Formula, Space group, System, lab value, Functional, Remark, Result
Bi₂InS₄I, C2/m, under biaxial strain of +3% in the (001) plane, -, PBEsol, -, strain energy per atom 10.85 meV/atom; mean in-plane stress σ∥ (positive = tensile) 2.144 GPa
Ta₅W₄Al intermetallic, P4/mmm, -, -, HSE06, -, cell volume per atom 16.7 Å3/atom
NiAg₈ intermetallic, I4/mmm, -, -, vdW-DF-cx, -, electronic density of states near the Fermi level (within about 0.2 eV) 0.344 states/eV per atom
Sc₂InTe (scandium indium telluride), P6₃/mmc, constrained to the Sc₂InSe lattice, -, r2SCAN, -, "mean NN distance 2.837 Å; ⟨dNN⟩ (Te site, 6-fold coordination) 2.808 Å"
α-PbO, P4/nmm, -, "band gap = 1.9 eV (litharge (α, tetragonal))", r2SCAN+rVV10, -, calculated Eg 1.49 eV
ordered Ir₂Te₁.₂₅S₁.₇₅, P1, under biaxial strain of +1.2% in the (001) plane, -, PBEsol, -, strain energy per atom 5.021 meV/atom; mean in-plane stress σ∥ (positive = tensile) 3.655 GPa
In₃GaTeSe₃, Pm, "Pm site ordering, fraction of unlike pairs = 39%", -, rev-vdW-DF2, -, heat of formation -0.42 eV/atom
RbAgSiH₆, P312, -, -, PBEsol, -, volumetric mass density 3.108 g/cm³; mean NN distance 1.795 Å; unit-cell parameter a 4.931 Å; c lattice constant 5.770 Å; average distance from the H site to the atoms in its nearest-neighbour shell 1.637 Å
Fe₅Ir intermetallic, Cmmm, -, -, MACE-MPA-0 (machine-learned potential), -, bulk modulus 192 GPa
Cd₇S₅SeTe, R3m, 6 GPa, -, r2SCAN, -, cell volume per atom 20.3 Å3/atom
C₄H₉N₇, P2₁/m, -, -, HSE06+BSE, -, binding energy Eb of the lowest-energy direct exciton 2.922 eV; optical gap (lowest bright exciton) 4.748 eV; n at 589 nm including e–h interaction 1.752
SrZn2YTe4, P2/m, -, -, PBEsol, -, bulk modulus 43 GPa
C₁₄H₂₀CuF₁₂N₂O₂, P2/c, -, -, rVV10, -, heat of formation -0.71 eV/atom
TiVCSi, P-3m1, -1.6% [0001] uniaxial strain, -, PET-OMAD-S (machine-learned potential), -, cell volume per atom 11.7 Å3/atom
Hf₇P₃ (hafnium phosphide), P6₃mc, -, -, PET-OMat-S (machine-learned potential), -, elastic constant C44 44.50 GPa; νH 0.381; aggregate compressional wave velocity VP 3.903 km s⁻¹; polycrystalline shear wave velocity 1.713 km s⁻¹; Debye temperature derived from elastic moduli 216.9 K
HfSnSe₂Te₂, P3m1, -, -, LDA, -, electronic density of states near the Fermi level (within about 0.4 eV) 0.275 states/eV per atom
NaScAg₂Cl₆ (sodium scandium silver chloride), R3, -, -, optPBE-vdW, doubtful, minimum optical phonon frequency ω_min at the Γ point (imaginary modes negative) 16.08 1/cm
CsCoS2, Immm, -1.5% biaxial strain in the (100) plane, -, r2SCAN, -, net magnetization 0.92 μB per atom
Pt₂Cu₇ intermetallic, Immm, -, -, MACE-MPA-0 (machine-learned potential), without LO-TO splitting, maximum zone-center phonon frequency (no LO-TO splitting) 219 1/cm
Al₅As₃Se₃, Pmm2, 0.5 GPa, -, HSE06, -, cell volume per atom 23.8 Å3/atom
C6H16O14, P-1, at 0.5 GPa, -, rVV10, -, calculated Eg 4.81 eV
C6H6ClN, P21/m, -, -, vdW-DF2, -, calculated Eg 3.77 eV
FeRh₂S₄ (iron rhodium sulfide), P-1, -1% [001] uniaxial strain, -, PET-OMat-S (machine-learned potential), -, cell volume per atom 16.1 Å3/atom
W2NbAl5, I4/mmm, -, -, PBEsol, -, elastic constant C33 253.2 GPa; elastic constant C44 98.12 GPa; νH 0.338